Computed values

* F⁻-assisted aqueous H₂O₂ oxidation of Si-H in the Si(SiH₃)₂F-H model cluster of silicon, stepwise oxidation mechanism, with 3 additional explicit waters, etchant as a preformed complex at 1 M: PBE0-D3(BJ)/SMD//B3LYP-D4 (remark: this method missed its lab check) Gibbs free energy of association of the separated reactants into the reactant complex at 25 °C 18.8 kJ mol⁻¹, ΔG(INT) vs. separated reactants (adduct, 25 °C) 19.8 kJ mol⁻¹, second transition-state free energy at 25 °C for oxygen–hydrogen bond formation with hydrogen transfer and cleavage of the Si–H and O–O bonds, referenced to infinitely separated reactants 62.5 kJ mol⁻¹, Gibbs free energy change from the separated reactants to the product complex at 25 °C -430.3 kJ mol⁻¹
* HF + H₃PO₄ attack on the B-O bond of the borosilicate glass cluster BF₂-OSi(OH)₃, aqueous phase, reactants plus 3 explicit H2O, preformed etchant complex conc. 1 M, associative mechanism: LC-ωPBE-D3(BJ)/SMD//B3LYP-D4 (remark: this method missed its lab check) Gibbs free energy of association of the separated reactants into the reactant complex at 25 °C 17.1 kJ mol⁻¹, Gibbs free energy of the first intermediate (adduct) relative to the separated reactants at 25 °C -44.5 kJ mol⁻¹, G_rel of intermediate 2 (adduct, 25 °C, reference: reactants at infinite separation) -26.5 kJ mol⁻¹, Gibbs free energy change from the separated reactants to the product complex at 25 °C -34.7 kJ mol⁻¹
* the aqueous cleavage of the Si-H bond of SiH(OH)2-H by F⁻, 3 further explicit waters, etchant at 1 mol/L, associative path: ωB97M-V/SMD//B3LYP-D4 (remark: this method missed its lab check) Gibbs free energy of association of the separated reactants into the reactant complex at 25 °C 17.4 kJ mol⁻¹, Gibbs free energy change at 25 °C from the separated reactants to transition state 1 (Si-F bond-forming step) 44.4 kJ mol⁻¹, Gibbs free energy of the first intermediate (adduct) relative to the separated reactants at 25 °C 29.2 kJ mol⁻¹, ΔG(isolated reactants → transition state 2) for cleavage of the Si–H bond at 25 °C 73.9 kJ mol⁻¹, relative Gibbs energy ΔG of INT2 (bond cleaved, incoming group bound to the central atom, 25 °C, separated reactants as zero) 50.9 kJ mol⁻¹, Gibbs free energy change from the separated reactants to the product complex at 25 °C -62.4 kJ mol⁻¹
* H₃PO₄ attack on a Si(OH)₂F-OSiH₃ cluster representing SiO₂ with Si–O bond rupture in aqueous medium, 1 additional explicit water molecule(s), etchant 1 mol/L, associative pathway: ωB97M-V/C-PCM//B3LYP-D4 (remark: this method missed its lab check) Gibbs free energy of association of the separated reactants into the reactant complex at 25 °C 13.3 kJ mol⁻¹, Gibbs free energy change at 25 °C from the separated reactants to transition state 1 (Si-O bond-forming step) 26.3 kJ mol⁻¹, Gibbs free energy of the first intermediate (adduct) relative to the separated reactants at 25 °C 19.2 kJ mol⁻¹, ΔG(separated reactants → TS2) at 25 °C (H transfer) 60.8 kJ mol⁻¹, G_rel of intermediate 2 (adduct, 25 °C, reference: reactants at infinite separation) 50.2 kJ mol⁻¹, Gibbs free energy change from the separated reactants to the product complex at 25 °C 39.7 kJ mol⁻¹
* OH⁻-induced splitting of Ga(OH)F(H₂O)-NHGa(OH)₂(H₂O) (GaN model cluster) at its Ga–N bond under aqueous conditions, with 3 extra water molecules treated explicitly, 1 mol L⁻¹ etchant, via hydrolysis: LC-ωPBE-D3(BJ)/SMD//B3LYP-D4 (remark: this method missed its lab check; includes the metal's uptake of water; the metal may hold too few waters; forms with a further bridge, which can be much lower, were left out) Gibbs free energy of association of the separated reactants into the reactant complex at 25 °C -42.3 kJ mol⁻¹, Gibbs free energy of activation for Ga–N bond cleavage at 25 °C relative to the separated reactants 15.9 kJ mol⁻¹, Gibbs free energy change from the separated reactants to the product complex at 25 °C -50.7 kJ mol⁻¹
* H₃O⁺-assisted cleavage of the Si–Ge bond by HF in water for the SiH₂(OH)-GeH₃ cluster model of SiGe, reactants plus 3 explicit H2O, preformed etchant complex conc. 1 M, associative mechanism: r2SCAN-D4/SMD//B3LYP-D4 (remark: this method missed its lab check) Gibbs free energy of association of the separated reactants into the reactant complex at 25 °C 25.4 kJ mol⁻¹, Gibbs energy of activation for TS1 measured from the separated reactants (Si-F formation and H transfer, 25 °C) 67.5 kJ mol⁻¹, ΔG(INT) vs. separated reactants (adduct, 25 °C) 65.1 kJ mol⁻¹, Gibbs free energy of TS2 (Si–Ge bond cleavage with 2 H transfers) relative to the separated reactants at 25 °C 84.8 kJ mol⁻¹, Gibbs free energy change from the separated reactants to the product complex at 25 °C -79.0 kJ mol⁻¹
* aqueous cleavage of the Hf-O bond of Hf(OH)3-OZr(OH)3 (a cluster model of doped or mixed HfO2) by F⁻, 3 extra explicit H2O, [etchant] = 1 M, incoming ligand coordinates to the metal first: PBE0-D3(BJ)/SMD//B3LYP-D4 (remark: this method missed its lab check; includes the metal's uptake of water; the metal may hold too few waters; forms with a further bridge, which can be much lower, were left out) Gibbs free energy of association of the separated reactants into the reactant complex at 25 °C -38.0 kJ mol⁻¹, Gibbs free energy change at 25 °C from the separated reactants to transition state 1 (Hf-F bond-forming step) -13.5 kJ mol⁻¹, ΔG(INT) relative to isolated reactants (bond unbroken, new metal-bound group other than H₂O, T = 25 °C) -89.5 kJ mol⁻¹, ΔG(isolated reactants → transition state 2) for cleavage of the Hf–O bond at 25 °C -39.3 kJ mol⁻¹
* the aqueous cleavage of the Ge-Si bond of GeH2(SiH3)-SiH3 (a cluster model of SiGe) by OH⁻, 6 further explicit waters, etchant at 1 mol/L, direct path with no adduct: LC-ωPBE-D3(BJ)/SMD//B3LYP-D4 (remark: this method missed its lab check) Gibbs free energy of association of the separated reactants into the reactant complex at 25 °C 31.6 kJ mol⁻¹, G_rel of the intermediate after bond scission and attachment of a new group to the center (25 °C, reference: separated reactants) 120.4 kJ mol⁻¹, ΔG(separated reactants → TS2) at 25 °C (H transfer) 130.5 kJ mol⁻¹, Gibbs free energy change from the separated reactants to the product complex at 25 °C 25.4 kJ mol⁻¹
* the aqueous cleavage of the Si-O bond of SiF3-OSiH3 (a cluster model of SiO2) by acid hydrolysis with H3O⁺, 2 further explicit waters, etchant at 1 mol/L, associative path: ωB97M-V/SMD//B3LYP-D4 (remark: this method missed its lab check; probably too high, as the hydronium must stay beside the bond) Gibbs free energy of association of the separated reactants into the reactant complex at 25 °C 29.9 kJ mol⁻¹, Gibbs free energy of the first intermediate (adduct) relative to the separated reactants at 25 °C 56.1 kJ mol⁻¹, TS2 free energy vs. free reactants (2 H transfers, 25 °C) 68.2 kJ mol⁻¹, G_rel of intermediate 2 (adduct, 25 °C, reference: reactants at infinite separation) 62.4 kJ mol⁻¹, Gibbs free energy change from the separated reactants to the product complex at 25 °C 49.6 kJ mol⁻¹
* aqueous cleavage of the Si-N bond of Si(OSi(OH)3)(OH)2-NHSiH3 (a cluster model of nitride with silica on it) by H2F3⁻, 3 additional explicit H₂O, etchant at 1 mol L⁻¹, associative reaction path: LC-ωPBE-D3(BJ)/SMD//B3LYP-D4 (remark: this method missed its lab check) Gibbs free energy of association of the separated reactants into the reactant complex at 25 °C 16.2 kJ mol⁻¹, Gibbs free energy change at 25 °C from the separated reactants to transition state 1 (Si-F bond-forming step) 41.7 kJ mol⁻¹, ΔG(INT) vs. separated reactants (adduct, 25 °C) -19.3 kJ mol⁻¹, ΔG(isolated reactants → transition state 2) for cleavage of the Si–N bond at 25 °C -3.6 kJ mol⁻¹, Gibbs free energy change from the separated reactants to the product complex at 25 °C -50.3 kJ mol⁻¹
* the aqueous cleavage of the Si-O bond of Si(CH3)(OH)2-OSi(OH)3 (a cluster model of a low-k organosilicate) by HF2⁻, 3 further explicit waters, etchant at 1 mol/L, associative path: LC-ωPBE-D3(BJ)/SMD//B3LYP-D4 (remark: this method missed its lab check) Gibbs free energy of association of the separated reactants into the reactant complex at 25 °C 3.0 kJ mol⁻¹
* H₂PO₄⁻-induced splitting of In(OH)₂(H₂O)-OIn(OH)₂(H₂O) (In₂O₃ model cluster) at its In–O bond under aqueous conditions, 3 extra explicit H2O, [etchant] = 1 M, incoming ligand coordinates to the metal first: LC-ωPBE-D3(BJ)/SMD//B3LYP-D4 (remark: this method missed its lab check; includes the metal's uptake of water; the metal may hold too few waters; forms with a further bridge, which can be much lower, were left out) Gibbs free energy of association of the separated reactants into the reactant complex at 25 °C -67.5 kJ mol⁻¹, Gibbs energy of activation for TS1 measured from the separated reactants (In-O formation and H transfer, 25 °C) -50.1 kJ mol⁻¹, ΔG(INT) relative to isolated reactants (bond unbroken, new metal-bound group other than H₂O, T = 25 °C) -97.7 kJ mol⁻¹, ΔG(isolated reactants → transition state 2) for cleavage of the In–O bond at 25 °C -54.1 kJ mol⁻¹, Gibbs free energy change from the separated reactants to the product complex at 25 °C -59.9 kJ mol⁻¹
* 2HF-mediated cleavage of the Si–N bond in the SiO_xN_y cluster Si(OSiH₃)₂(NH₂)–NHSiH₃ in aqueous solution, reactants plus 3 explicit H2O, preformed etchant complex conc. 1 M, associative mechanism: ωB97M-V/SMD//B3LYP-D4 (remark: this method missed its lab check) Gibbs free energy of association of the separated reactants into the reactant complex at 25 °C 3.5 kJ mol⁻¹, Gibbs energy of activation for TS1 measured from the separated reactants (Si-F formation and H transfer, 25 °C) 8.2 kJ mol⁻¹, Gibbs free energy of the first intermediate (adduct) relative to the separated reactants at 25 °C -30.8 kJ mol⁻¹, TS2 free energy vs. free reactants (2 H transfers, 25 °C) -8.7 kJ mol⁻¹, G_rel of intermediate 2 (adduct, 25 °C, reference: reactants at infinite separation) -16.8 kJ mol⁻¹, ΔG(separated reactants → adduct IM3) at 25 °C -82.2 kJ mol⁻¹
* Si-N bond cleavage in Si(NH₂)₂F-N(SiH₃)₂ (silicon nitride cluster model) by HO₂⁻ in water, O-O bond of HO₂⁻ retained, 3 additional explicit H₂O, etchant at 1 mol L⁻¹, associative reaction path: ωB97M-V/SMD//B3LYP-D4 (remark: this method missed its lab check) Gibbs free energy of association of the separated reactants into the reactant complex at 25 °C 16.2 kJ mol⁻¹, Gibbs energy of activation for TS1 measured from the separated reactants (Si-O formation and H transfer, 25 °C) 37.1 kJ mol⁻¹, Gibbs free energy of the first intermediate (adduct) relative to the separated reactants at 25 °C -10.4 kJ mol⁻¹, ΔG(separated reactants → TS2) at 25 °C (H transfer) 2.0 kJ mol⁻¹, G_rel of intermediate 2 (adduct, 25 °C, reference: reactants at infinite separation) -6.6 kJ mol⁻¹, Gibbs free energy at 25 °C of the 3rd activated complex (Si-O bond making plus 2 hydrogen transfers) minus that of the isolated reactants 36.8 kJ mol⁻¹
* breaking of the Si-Ge bond in a cluster model of SiGe, SiH₂(GeH₃)-GeH₃, on reaction with F⁻ in the aqueous phase, etchant at 1 mol/L, no additional explicit waters, associative path: ωB97M-V/SMD//B3LYP-D4 (remark: this method missed its lab check; with so few waters the separated reactants lie too high, so the etchant seems too reactive) Gibbs free energy of association of the separated reactants into the reactant complex at 25 °C 16.1 kJ mol⁻¹, ΔG(INT) vs. separated reactants (adduct, 25 °C) -34.0 kJ mol⁻¹, Gibbs free energy change from the separated reactants to the product complex at 25 °C -15.2 kJ mol⁻¹
* HF₂⁻-induced splitting of Si(OH)₂F-OSiH₃ (SiO₂ model cluster) at its Si–O bond under aqueous conditions, 6 additional explicit H₂O, etchant at 1 mol L⁻¹, associative reaction path: LC-ωPBE-D3(BJ)/SMD//B3LYP-D4 (remark: this method missed its lab check) Gibbs free energy of association of the separated reactants into the reactant complex at 25 °C 13.4 kJ mol⁻¹, Gibbs free energy change at 25 °C from the separated reactants to transition state 1 (Si-F bond-forming step) 38.5 kJ mol⁻¹, Gibbs free energy of the first intermediate (adduct) relative to the separated reactants at 25 °C 13.5 kJ mol⁻¹, G_rel of intermediate 2 (adduct, 25 °C, reference: reactants at infinite separation) 32.5 kJ mol⁻¹, G(TS3, Si-O breaking) − ΣG(isolated reactants) at 25 °C 37.6 kJ mol⁻¹, Gibbs free energy change from the separated reactants to the product complex at 25 °C 13.4 kJ mol⁻¹
* cleavage of the Si-N bond in Si(NHSiH₃)₂(NH₂)-NHSiH₃ (Si3N4 cluster model) by aqueous F⁻ in the presence of NH₄⁺, reactants plus 3 explicit H2O, preformed etchant complex conc. 1 M, associative mechanism: ωB97M-V/C-PCM//B3LYP-D4 (remark: this method missed its lab check) Gibbs free energy of association of the separated reactants into the reactant complex at 25 °C 30.3 kJ mol⁻¹, Gibbs free energy change at 25 °C from the separated reactants to transition state 1 (Si-F bond-forming step) 55.7 kJ mol⁻¹, Gibbs free energy of the first intermediate (adduct) relative to the separated reactants at 25 °C -4.8 kJ mol⁻¹, G_rel of intermediate 2 (adduct, 25 °C, reference: reactants at infinite separation) 39.2 kJ mol⁻¹, G_rel of the 3rd TS (H transfer, T = 25 °C, zero at separated reactants) 52.0 kJ mol⁻¹, ΔG(separated reactants → adduct IM3) at 25 °C 21.7 kJ mol⁻¹
* HCl attack on a SnF₃-OSn(OH)₃ cluster representing SnO₂ with Sn–O bond rupture in aqueous medium, route starting with metal binding of the new group, in 1 M pre-associated etchant with 3 extra explicit solvent waters: PBE0-D3(BJ)/SMD//B3LYP-D4 (remark: this method missed its lab check; includes the metal's uptake of water; the metal may hold too few waters; forms with a further bridge, which can be much lower, were left out) Gibbs free energy of association of the separated reactants into the reactant complex at 25 °C -127.4 kJ mol⁻¹, Gibbs free energy change at 25 °C from the separated reactants to transition state 1 (Sn-Cl bond-forming step) -89.2 kJ mol⁻¹, ΔG(INT) relative to isolated reactants (bond unbroken, new metal-bound group other than H₂O, T = 25 °C) -179.8 kJ mol⁻¹, ΔG(isolated reactants → transition state 2) for cleavage of the Sn–O bond at 25 °C -116.2 kJ mol⁻¹, Gibbs free energy change from the separated reactants to the product complex at 25 °C -149.5 kJ mol⁻¹
* the aqueous cleavage of the Si-Si bond of SiF3-SiH2OH (a cluster model of silicon) by water, 3 further explicit waters, in pure water, associative path: DLPNO-CCSD(T)/CBS//B3LYP-D4 plus ωB97M-V/SMD solvation (remark: this method missed its lab check) Gibbs free energy of association of the separated reactants into the reactant complex at 25 °C 18.7 kJ mol⁻¹, Gibbs energy of activation for TS1 measured from the separated reactants (Si-O formation and H transfer, 25 °C) 47.8 kJ mol⁻¹, Gibbs free energy of the first intermediate (adduct) relative to the separated reactants at 25 °C 21.6 kJ mol⁻¹, ΔG(separated reactants → TS2) for Si–Si bond cleavage at 25 °C 99.4 kJ mol⁻¹, relative Gibbs energy ΔG of INT2 (bond cleaved, incoming group bound to the central atom, 25 °C, separated reactants as zero) 72.9 kJ mol⁻¹, free energy at 25 °C of the third activated complex (2 hydrogen transfers) with the separated reactants taken as zero 92.4 kJ mol⁻¹
* HF attack on a Si(OH)₂F-OSi(OH)₃ cluster representing SiO₂ with Si–O bond rupture in aqueous medium, 1 additional explicit water molecule(s), etchant 1 mol/L, associative pathway: r2SCAN-D4/SMD//B3LYP-D4 (remark: this method missed its lab check) Gibbs free energy of association of the separated reactants into the reactant complex at 25 °C 15.1 kJ mol⁻¹, Gibbs energy of activation for TS1 measured from the separated reactants (Si-F formation and H transfer, 25 °C) 37.5 kJ mol⁻¹, Gibbs free energy of the first intermediate (adduct) relative to the separated reactants at 25 °C 24.8 kJ mol⁻¹, G_rel of intermediate 2 (adduct, 25 °C, reference: reactants at infinite separation) 14.4 kJ mol⁻¹, free energy at 25 °C of the third activated complex (2 hydrogen transfers) with the separated reactants taken as zero 45.5 kJ mol⁻¹, ΔG(separated reactants → adduct IM3) at 25 °C 29.6 kJ mol⁻¹
* cleavage of Si-O in Si(CH₂NH₂)(OH)₂-OSiH₃ by H₃PO₄ in water, Si(CH₂NH₂)(OH)₂-OSiH₃ being a cluster model of either a low-k film or a silane monolayer, 3 additional explicit H₂O, etchant at 1 mol L⁻¹, associative reaction path: LC-ωPBE-D3(BJ)/SMD//B3LYP-D4 (remark: this method missed its lab check) Gibbs free energy of association of the separated reactants into the reactant complex at 25 °C -40.1 kJ mol⁻¹, Gibbs free energy change at 25 °C from the separated reactants to transition state 1 (Si-O bond-forming step) -12.5 kJ mol⁻¹, ΔG(INT) vs. separated reactants (adduct, 25 °C) -22.8 kJ mol⁻¹, ΔG(TS2, Si–O cleavage + H transfer) vs. separated reactants at 25 °C 3.4 kJ mol⁻¹, Gibbs free energy change from the separated reactants to the product complex at 25 °C -35.9 kJ mol⁻¹
* Si-H bond oxidation by aqueous peracetic acid (Si cluster model SiH₂(SiH₃)-H), etchant conc. 1 M, single-step oxidation, 3 added explicit H₂O: r2SCAN-D4/SMD//B3LYP-D4 (remark: this method missed its lab check) Gibbs free energy of association of the separated reactants into the reactant complex at 25 °C 25.3 kJ mol⁻¹, activation Gibbs energy ΔG‡ with respect to separated reactants, Si–O and H–O bonds forming, Si–H and O–O bonds breaking, H transfer, 25 °C 94.4 kJ mol⁻¹, Gibbs free energy change from the separated reactants to the product complex at 25 °C -385.8 kJ mol⁻¹
* aqueous cleavage of the Si-O bond of SiF3-OAs(OH)2 (a cluster model of arsenic-doped oxide) by water (helped by H3PO4), 3 additional explicit H₂O, etchant at 1 mol L⁻¹, associative reaction path: ωB97M-V/SMD//B3LYP-D4 (remark: this method missed its lab check) Gibbs free energy of association of the separated reactants into the reactant complex at 25 °C 18.3 kJ mol⁻¹
* neutral hydrolysis of the Si-O bond of Si(CH₂CH₂CF₃)(OH)₂-OSiH₃ in water (cluster model of a low-k film or silane monolayer), neat H₂O, associative path, 3 added explicit H₂O: LC-ωPBE-D3(BJ)/SMD//B3LYP-D4 (remark: this method missed its lab check) Gibbs free energy of association of the separated reactants into the reactant complex at 25 °C 11.9 kJ mol⁻¹, ΔG(INT) vs. separated reactants (adduct, 25 °C) 104.5 kJ mol⁻¹, Gibbs free energy change from the separated reactants to the product complex at 25 °C 28.6 kJ mol⁻¹